Within RPBE//r2SCAN+rVV10, 4H polytype SiC(11-20), adsorbed O coverage 7.5 nm⁻² on the initially clean surface (A = 1.07 nm² per surface cell) (remark: a rebuilt layer, which a real surface needn't reach; r2SCAN+rVV10 missed its lab check on level shifts) is found to have a modification-induced vacuum level shift, measured against the potential deep inside the slab of 0.47 eV.
restructured a-SiO<sub>2</sub> terminated by free OH after adsorption of 0.7 HCl molecules per nm² (A = 1.45 nm² per surface cell) was studied in RPBE//r2SCAN+rVV10 (remark: a rebuilt layer, which a real surface needn't reach; one patch of a glass that a learned potential made), where its modification-induced vacuum level shift, measured against the potential deep inside the slab equals 0.04 eV.